Within r2SCAN on r2SCAN+rVV10 geometries, reacted N2O (split into N2 (on Mo) and O (on Mo)) on Mo(110) with one threefold-site O atom per two top-layer Mo atoms (2×1 periodicity) (coverage 0.89 per nm²) (remark: other products may be lower) is found to have a work function with the adsorbate of 5.26 eV.
the aqueous reaction H2O2 + Ga(OH)2(OGaF(OH)(H2O))(H2O) → GaF(OH)(OOH)(H2O) + Ga(OH)3(H2O) (undissociated molecules at 1 mol/L in pure water, no explicit solvent) was studied in PBE0-D3(BJ)/SMD//B3LYP-D4 (remark: checked against only a few measurements), where its Gibbs energy of reaction at 25 °C equals 54.6 kJ/mol.
Within B3LYP-D4/C-PCM, the first transition state in the aqueous cleavage of the Si-H bond of SiH(SiH3)2-H (a cluster model of silicon) by HF (3 further explicit waters, etchant at 1 mol/L, associative path; at this point: Si-F forms and 2 H transfers) is found to have a Si-H distance (bond to the leaving group) of 1.490 Å, a magnitude of the imaginary frequency of 240 cm-1, a Si-F distance (forming bond) of 1.976 Å and an angle between the forming bond and the bond to the leaving group of 85 degrees.
the aqueous equilibrium [GeF4(OH)(H2O)]⁻ + HF ⇌ [GeF5(H2O)]⁻ + H2O was studied in ωB97M-V/SMD//B3LYP-D4 with no outer waters (remark: not checked against measurements, and ωB97M-V/SMD's mean absolute error on binding constants is 8.1 log units), where its log10 of the equilibrium constant at 25 °C equals 6.8 and its standard Gibbs energy of reaction at 25 °C equals -38.6 kJ/mol.
Si-terminated NbSi2(10-12) with one Nb atom 4.1 Å below the surface replaced by Ti was studied in rev-vdW-DF2 (remark: this method missed its lab check on pure metals), where its substitution energy (Ti taken from solid Ti, Nb returned to solid Nb) equals 0.04 eV.
the gas-phase dissociative electron attachment e⁻ + PMe2Ph → PMe2⁻ + Ph was studied in r2SCAN-D4//ωB97X-D3(BJ) (remark: not checked against measurements), where its thermochemical threshold energy at 0 K equals 2.82 eV.
Within ωB97M(2)//PBE0-D3(BJ), the gas-phase reaction AlH2F → AlH2 + F (remark: not checked against measurements) is found to have a bond dissociation enthalpy at 298 K of 658.9 kJ/mol.
Within hybrid DFT (HSE06), an O vacancy near the interface of amorphous SiO2 on amorphous InGaZnO4 (4.2 Å into the amorphous InGaZnO4 from interface 1, at a site bonded to 1 Ga + 2 In) (remark: one site in one model; one charge is only metastable; the glass itself may hold the carrier; a nearby site is lower; a lower state of another sort isn't counted; a lower structure may be missing; this method missed its lab check) is found to have a transition level above valence band of amorphous InGaZnO4 (+2/+1) of 2.79 eV, a transition level below conduction band of amorphous InGaZnO4 (+2/+1) of -0.16 eV, a transition level above valence band of amorphous SiO2 (+2/+1) of 3.15 eV and a transition level below conduction band of amorphous SiO2 (+2/+1) of 4.32 eV.